Calculated properties

According to r²SCAN+rVV10, a single adsorbed Al atom on Al(111) surface-alloyed with Ga to 25% of the top layer (remark: the added element's arrangement is assumed) has a nearest-neighbour distance to Al at the saddle point for the most facile hop of 2.60 Å, a h_TS of the easiest hop (zero at the clean surface's outermost atom) of 1.93 Å and a Hirshfeld spin moment (absolute value) of the diffusing adatom at the top of the lowest hopping barrier of 0.00 μ_B.